[DFT (PBEsol)] silver subfluoride (Ag₂F) (#164), (11-20) facet, d_slab = 4.4 Å: surface energy = 0.9 J/m²
[rev-vdW-DF2] orthorhombic ZnAs (zinc monoarsenide) (#61), (0 0 1) facet, d_slab = 3.8 Å (remark: doubtful: it includes the strain energy of another functional's geometry): surface energy = 0.6 J/m²
[r2SCAN meta-GGA] orthorhombic ZrGeTe₄(1 1 0) (#36), d_slab = 3.8 Å (remark: doubtful: it includes the strain energy of another functional's geometry): surface energy = 0.3 J/m²
[DFT (PBEsol)] zinc blende tantalum carbide(1 1 0), d_slab = 6.7 Å (remark: doubtful: it includes the strain energy of another functional's geometry): surface energy = 2.5 J/m² [experiment: TaC (phase not stated): mean surface energy = 1.29 J/m² (1373 K)]
[DFT (PBEsol)] Ga2SiTe (P3m1), (11-20) surface, 8.3 Å film (remark: doubtful: it includes the strain energy of another functional's geometry): surface energy = 0.5 J/m²
[r2SCAN meta-GGA] zinc-blende GaP (F-43m), (110) surface, 3.8 Å film (remark: doubtful: it includes the strain energy of another functional's geometry): surface energy = 0.7 J/m² [experiment: surface energy = 0.94 J/m² ((110) face, fracture energy, fracture experiments)]
[DFT (PBEsol)] rhombohedral NbSbF(11-20) (#160), d_slab = 4.6 Å: surface energy = 0.6 J/m²
[DFT (PBE)] tetragonal InAg₃(1 0 0) (#139), d_slab = 6.3 Å: surface energy = 0.7 J/m²
[DFT (PBEsol)] orthorhombic LaAg₂(1 1 0) (#74), d_slab = 8.0 Å: surface energy = 1.1 J/m²
[DFT (PBE)] monoclinic GeSiC(0 1 0) (#12), d_slab = 6.9 Å: surface energy = 1.1 J/m²
[PET-OMat-S (machine-learned potential)] trigonal Ga₃AsSb₂(11-20) (#156), d_slab = 8.6 Å: surface energy = 0.4 J/m²
[DFT (PBEsol)] Sc2Ni2SnTe (R3m), (11-20) surface, 6.4 Å film: surface energy = 1.5 J/m²
[DFT (PBE)] LiC (Immm), (100) surface, 7.3 Å film: surface energy = 0.5 J/m²
[DFT (PBE)] TiNbO4 (I-4m2), (100) surface, 7.8 Å film: surface energy = 0.5 J/m²
[PET-OMat-S (machine-learned potential)] Al (Fm-3m), (110) surface, 17.0 Å film: surface energy = 0.9 J/m² [experiment: Al (Fm-3m): mean surface energy = 0.98 J/m² (crystal-vapor)]
[DFT (PBE)] monoclinic Pb₆S₅Se(1 0 0) (#12), d_slab = 19.2 Å: surface energy = 0.4 J/m²